Calculated properties

We ran r²SCAN on B2 Co1 Cr2 (Cmmm) and found that its m(Cr) is 1.37 Bohr magnetons, its m(Co) is 1.80 Bohr magnetons and its m(B) is -0.09 Bohr magnetons.